Calculated properties

- an N vacancy near the interface of Si3N4 on the polar faces of GaN, 4.0 Å into the amorphous Si3N4 from interface 2, the N face, (000-1), of GaN against Si3N4, at a site bonded to 3 Si: TASK (remark: one site in one model; a metastable level in HSE06; not converged with the cell's size; the same calculation in HSE06 missed its lab check) (+3/+2) charge transition level above the VBM of GaN 1.87 eV
- Ga dangling bond (backed by three N) with added OH near the interface of SiO2 on the polar faces of GaN, 0.7 Å into the GaN from interface 1, the Ga face, (0001), of GaN against SiO2: HISS (remark: one site in one model; a lower structure may be missing; the passivant also bonds to other atoms; the defect moves or rebonds away from this site; the same calculation in HSE06 missed its lab check) (+2/0) charge transition level above the VBM of GaN 2.60 eV
- O-vacancy defect near the interface between Al2O3 and GaN(0001), 1.1 Å into the amorphous Al2O3 from interface 1, the Ga face, (0001), of GaN against Al2O3, at a site bonded to 2 Al + 1 Ga: DFT-HSE06 (remark: one site in one model; a metastable level; includes a wider rearrangement of the stack; not converged with the cell's size; this method missed its lab check) (+1/0) charge transition level above the VBM of GaN 2.35 eV, CTL (+1/0) depth below the GaN CBM 0.86 eV, ε(+1/0) − E_VBM, a-Al2O3 2.89 eV, E_C − E_t (+1/0, a-Al2O3) 2.54 eV
- N vacancy in the interfacial region of pseudomorphic Al0.25Ga0.75N on GaN(0001), 3.6 Å into the GaN from interface 2, the N face, (000-1), of GaN against Al0.25Ga0.75N, at a site bonded to 4 Ga: TASK (remark: one site in one model; a metastable level in HSE06; the same calculation in HSE06 missed its lab check) (+3/+2) charge transition level above the VBM of GaN 0.06 eV